According to PBE, AgPdMg<sub>2</sub> (space group No. 123) (+1.2% biaxial strain parallel to (110)) has a density of states N(E) averaged over approximately E<sub>F</sub> ± 0.2 eV of 0.354 states/eV per atom, a mean Fermi speed of 9.478 10⁵ m/s, a strain energy of 1.815 meV atom⁻¹ and an average in-plane normal stress (+ tensile, − compressive) of 1.447 GPa.